Q: What does ωB97M-V/C-PCM//B3LYP-D4 give for aqueous-phase HCl attack cleaving the Zr–N linkage of the Zr(OH)₃-NHZr(OH)₃ cluster representing an oxidized zirconium nitride surface (explicit solvation by 3 extra waters, 1 molar etchant in preassociated form, bond from metal to entering group formed first) (remark: this method missed its lab check; the change with temperature is unreliable; the metal has fewer neighbors than in many solids, so may react far more easily than its film; the metal may hold too few waters; ωB97M-V's barriers on metals are below measured ones; forms with a further bridge, which can be much lower, were left out)?
A: The log10 of the Eyring rate per bond in s⁻¹ (80 °C, 1 mol/L of preassociated etchant) is 4.6.

Q: What does r2SCAN-D4/SMD//B3LYP-D4 give for the aqueous-phase hydrolysis of the In-P linkage by H₃O⁺ in the In(OH)₂(H₂O)-PH₂ cluster representing InP (no explicit water beyond the model, etchant concentration 1 mol·L⁻¹, hydrolysis mechanism) (remark: this method missed its lab check; the change with temperature is unreliable; the metal has fewer neighbors than in many solids, so may react far more easily than its film; the metal may hold too few waters; with so few waters the barrier may be far off; ωB97M-V's barriers on metals are below measured ones)?
A: The log10 of the Eyring rate per bond in s⁻¹ (80 °C, 1 mol/L of etchant) is -1.8 and the log10 of the Eyring rate per bond in s⁻¹ (160 °C, 1 mol/L of etchant) is 0.6.

Task: estimate the LC-ωPBE-D3(BJ)/SMD//B3LYP-D4 result for the aqueous cleavage of the Nb-N bond of NbO(OH)2-NHNbO(OH)2 (a cluster model of the oxidised surface of a nitride of Nb) by HF with H3O⁺ (3 further explicit waters, etchant at 1 mol/L, its parts already together, a path on which the metal first binds the new group) (remark: this method missed its lab check; the change with temperature is unreliable; the metal has fewer neighbors than in many solids, so may react far more easily than its film; the metal may hold too few waters; ωB97M-V's barriers on metals are below measured ones; forms with a further bridge, which can be much lower, were left out).
Answer: log10 of the Eyring rate per bond in s⁻¹ (80 °C, 1 mol/L of preassociated etchant) 7.8

Q: What does PBE0-D3(BJ)/SMD//B3LYP-D4 give for the aqueous cleavage of the B-O bond of B(OH)2-OSi(OH)3 (a cluster model of borosilicate glass) by OH⁻ (6 further explicit waters, etchant at 1 mol/L, associative path) (remark: this method missed its lab check; the change with temperature is unreliable)?
A: The log10 of the Eyring rate per bond in s⁻¹ (80 °C, 1 mol/L of etchant) is 6.6.

Q: What does PBE0-D3(BJ)/SMD//B3LYP-D4 give for the aqueous oxidation of the Si-H bond of SiF₃-H by H₂O₂ with F⁻ (3 more explicit waters, c(etchant) = 1 mol/L, etchant preassembled, oxidation in multiple steps) (remark: this method missed its lab check; the change with temperature is unreliable)?
A: The log10 of the Eyring rate per bond in s⁻¹ (80 °C, 1 mol/L of preassociated etchant) is 2.8.

Q: What does PBE0-D3(BJ)/SMD//B3LYP-D4 give for SiGe etching by aqueous HF₂⁻ plus NH₄⁺ (cluster SiH₃-GeH₃, Si-Ge bond broken) (1 M pre-complexed etchant, +3 explicit H2O, associative route) (remark: this method missed its lab check; the change with temperature is unreliable; rough, as its top isn't a saddle; ωB97M-V's barriers for Ge and SiGe are far above those from measured etch rates)?
A: The log10 of the Eyring rate per bond in s⁻¹ (80 °C, 1 mol/L of preassociated etchant) is -1.5.

Q: What does PBE0-D3(BJ)/SMD//B3LYP-D4 give for the reaction of aqueous HF with Ge(GeH₃)(SiH₃)₂-H (a cluster model of SiGe) that breaks the Ge-H bond (adduct-free direct pathway, 1 M etchant, 3 added explicit waters) (remark: this method missed its lab check; the change with temperature is unreliable; ωB97M-V's barriers for Ge and SiGe are far above those from measured etch rates)?
A: The log10 of the Eyring rate per bond in s⁻¹ (80 °C, 1 mol/L of etchant) is -10.0.

Q: What does PBE0-D3(BJ)/SMD//B3LYP-D4 give for the aqueous cleavage of the Ge-Si bond of Ge(OH)2-Si on an edge of a ten-atom cage cut from silicon and capped with H, as on a (100) face, with Si elsewhere (a cluster model of SiGe) by HF2⁻ (3 further explicit waters, etchant at 1 mol/L, associative path) (remark: this method missed its lab check; the change with temperature is unreliable; ωB97M-V's barriers for Ge and SiGe are far above those from measured etch rates)?
A: The log10 of the Eyring rate per bond in s⁻¹ (80 °C, 1 mol/L of etchant) is -6.1.